Calculated properties

MgAl2Se4 (space group R-3m)
functional: rVV10
average volume per atom: 24.8 A^3/atom

Hf6Fe5Ni (space group Immm), neutral Fe vacancy (site 2 of 3), 24-atom cell
functional: HSEsol
electronic DOS in a window of about ±0.4 eV centered on the Fermi energy: 0.389 states/eV per atom

CeNi2Si2 (100) (space group I4/mmm), 6.0 Å slab
functional: PBEsol
surface energy per unit area: 1.89 J/m²

InAlPSb (space group R3m), neutral P vacancy (next to 4 Al), 32-atom cell, from the pure elements
functional: LDA
remark: doubtful: it includes the strain energy of another functional's geometry
E_form: 3.40 eV